Calculated properties

1. Nb2Ta5 (space group I4/mmm): DFT (r2SCAN) (remark: metallic, and in good metals electrons carry most of the heat) Pugh ratio (K/G) 3.89, longitudinal sound velocity 4.27 km s⁻¹, shear sound velocity 1.87 km s⁻¹, mean sound speed 2.11 km s⁻¹, Debye temperature 240 K, κ_ph,min 0.65 W/m-K
2. SrCoIrGe2 (space group I-4m2): DFT (r2SCAN) (remark: metallic, and in good metals electrons carry most of the heat) Pugh ratio (K/G) 1.40, longitudinal sound velocity 4.35 km s⁻¹, shear sound velocity 2.64 km s⁻¹, mean sound speed 2.91 km s⁻¹, Debye temperature 329 K, κ_ph,min 0.77 W/m-K
3. YBr3 (space group R-3): r2SCAN+rVV10 Pugh ratio (K/G) 1.87, longitudinal sound velocity 2.32 km s⁻¹, shear sound velocity 1.30 km s⁻¹, mean sound speed 1.44 km s⁻¹, Debye temperature 132 K, κ_ph,min 0.26 W/m-K
4. SnTiSc2C (space group P4/mmm): DFT (r2SCAN) (remark: metallic, and in good metals electrons carry most of the heat) Pugh ratio (K/G) 1.35, longitudinal sound velocity 6.70 km s⁻¹, shear sound velocity 4.09 km s⁻¹, mean sound speed 4.52 km s⁻¹, Debye temperature 518 K, κ_ph,min 1.2 W/m-K
5. SnS2 (space group R-3m): r2SCAN+rVV10 Pugh ratio (K/G) 1.55, longitudinal sound velocity 3.89 km s⁻¹, shear sound velocity 2.29 km s⁻¹, mean sound speed 2.54 km s⁻¹, Debye temperature 265 K, κ_ph,min 0.58 W/m-K
6. Sc5MgRu4 (space group P4/mmm): DFT (r2SCAN) (remark: metallic, and in good metals electrons carry most of the heat) Pugh ratio (K/G) 2.11, longitudinal sound velocity 5.19 km s⁻¹, shear sound velocity 2.80 km s⁻¹, mean sound speed 3.12 km s⁻¹, Debye temperature 356 K, κ_ph,min 0.88 W/m-K
7. SbAsTe3 (space group Pnma): r2SCAN+rVV10 Pugh ratio (K/G) 1.76, longitudinal sound velocity 2.70 km s⁻¹, shear sound velocity 1.53 km s⁻¹, mean sound speed 1.71 km s⁻¹, Debye temperature 161 K, κ_ph,min 0.32 W/m-K
8. NiDyC2 (space group Amm2): DFT (r2SCAN) (remark: metallic, and in good metals electrons carry most of the heat) Pugh ratio (K/G) 1.60, longitudinal sound velocity 6.08 km s⁻¹, shear sound velocity 3.55 km s⁻¹, mean sound speed 3.94 km s⁻¹, Debye temperature 512 K, κ_ph,min 1.4 W/m-K
9. In2RhS4 (space group Imma): DFT (r2SCAN) (remark: metallic, and in good metals electrons carry most of the heat) Pugh ratio (K/G) 2.92, longitudinal sound velocity 4.64 km s⁻¹, shear sound velocity 2.25 km s⁻¹, mean sound speed 2.53 km s⁻¹, Debye temperature 271 K, κ_ph,min 0.66 W/m-K
10. As2Se3 (space group P-1): r2SCAN+rVV10 Pugh ratio (K/G) 2.54, longitudinal sound velocity 2.32 km s⁻¹, shear sound velocity 1.18 km s⁻¹, mean sound speed 1.32 km s⁻¹, Debye temperature 130 K, κ_ph,min 0.28 W/m-K; vs observed: As2Se3 (amorphous): longitudinal speed of sound = 2.23 km/s (290 K), transverse speed of sound = 1.29 km/s (290 K), Debye temperature = 350 K (calorimetric, glass, from Cp-T curves up to Tg, ±50 K, heat capacity curves)
11. C14H18Cl2HgN2 (space group P-4b2): r2SCAN+rVV10 Pugh ratio (K/G) 3.13, longitudinal sound velocity 3.02 km s⁻¹, shear sound velocity 1.43 km s⁻¹, mean sound speed 1.61 km s⁻¹, Debye temperature 220 K, κ_ph,min 0.69 W/m-K
12. AgPF6 (space group R-3): DFT (r2SCAN) Pugh ratio (K/G) 2.69, longitudinal sound velocity 2.69 km s⁻¹, shear sound velocity 1.34 km s⁻¹, mean sound speed 1.51 km s⁻¹, Debye temperature 192 K, κ_ph,min 0.55 W/m-K
13. Ga2Th (space group I4_1/amd): DFT (r2SCAN) (remark: metallic, and in good metals electrons carry most of the heat) Pugh ratio (K/G) 1.45, longitudinal sound velocity 4.60 km s⁻¹, shear sound velocity 2.76 km s⁻¹, mean sound speed 3.05 km s⁻¹, Debye temperature 323 K, κ_ph,min 0.71 W/m-K
14. Bi2SnSe4 (space group Cmcm): r2SCAN+rVV10 Pugh ratio (K/G) 4.16, longitudinal sound velocity 2.85 km s⁻¹, shear sound velocity 1.21 km s⁻¹, mean sound speed 1.37 km s⁻¹, Debye temperature 134 K, κ_ph,min 0.31 W/m-K
15. Y2PtAg (space group Pmc21): DFT (r2SCAN) (remark: metallic, and in good metals electrons carry most of the heat) Pugh ratio (K/G) 3.15, longitudinal sound velocity 3.85 km s⁻¹, shear sound velocity 1.82 km s⁻¹, mean sound speed 2.05 km s⁻¹, Debye temperature 214 K, κ_ph,min 0.51 W/m-K
16. Al2Rh2CoCrTi2 (space group P-4m2): DFT (r2SCAN) (remark: metallic, and in good metals electrons carry most of the heat) Pugh ratio (K/G) 1.67, longitudinal sound velocity 6.63 km s⁻¹, shear sound velocity 3.83 km s⁻¹, mean sound speed 4.25 km s⁻¹, Debye temperature 528 K, κ_ph,min 1.4 W/m-K
17. Nb2BaK2O7 (space group I4/mmm): DFT (r2SCAN) Pugh ratio (K/G) 1.99, longitudinal sound velocity 6.06 km s⁻¹, shear sound velocity 3.33 km s⁻¹, mean sound speed 3.71 km s⁻¹, Debye temperature 450 K, κ_ph,min 1.2 W/m-K
18. Y6CaTe8 (space group Fm-3m): r2SCAN+rVV10 (remark: metallic, and in good metals electrons carry most of the heat) Pugh ratio (K/G) 1.74, longitudinal sound velocity 4.22 km s⁻¹, shear sound velocity 2.41 km s⁻¹, mean sound speed 2.68 km s⁻¹, Debye temperature 254 K, κ_ph,min 0.51 W/m-K
19. Bi2Te7Cl8 (space group P-1): r2SCAN+rVV10 Pugh ratio (K/G) 2.10, longitudinal sound velocity 2.69 km s⁻¹, shear sound velocity 1.45 km s⁻¹, mean sound speed 1.62 km s⁻¹, Debye temperature 155 K, κ_ph,min 0.32 W/m-K
20. AlZn2CuS4 (space group I-42m): DFT (r2SCAN) Pugh ratio (K/G) 2.25, longitudinal sound velocity 5.88 km s⁻¹, shear sound velocity 3.10 km s⁻¹, mean sound speed 3.47 km s⁻¹, Debye temperature 387 K, κ_ph,min 0.95 W/m-K
21. Ti2PtCu (space group P4/mmm): DFT (r2SCAN) (remark: metallic, and in good metals electrons carry most of the heat) Pugh ratio (K/G) 2.78, longitudinal sound velocity 4.95 km s⁻¹, shear sound velocity 2.44 km s⁻¹, mean sound speed 2.74 km s⁻¹, Debye temperature 332 K, κ_ph,min 0.91 W/m-K
22. SnHf3O8 (space group P2): DFT (r2SCAN) Pugh ratio (K/G) 2.32, longitudinal sound velocity 5.81 km s⁻¹, shear sound velocity 3.04 km s⁻¹, mean sound speed 3.40 km s⁻¹, Debye temperature 440 K, κ_ph,min 1.3 W/m-K
23. La21Fe8Sn7C12 (space group Fm-3m): DFT (r2SCAN) (remark: metallic, and in good metals electrons carry most of the heat) Pugh ratio (K/G) 1.55, longitudinal sound velocity 4.29 km s⁻¹, shear sound velocity 2.53 km s⁻¹, mean sound speed 2.80 km s⁻¹, Debye temperature 291 K, κ_ph,min 0.63 W/m-K
24. Zn3Au2Ca2 (space group C2/m): DFT (r2SCAN) (remark: metallic, and in good metals electrons carry most of the heat) Pugh ratio (K/G) 2.82, longitudinal sound velocity 3.48 km s⁻¹, shear sound velocity 1.71 km s⁻¹, mean sound speed 1.92 km s⁻¹, Debye temperature 210 K, κ_ph,min 0.52 W/m-K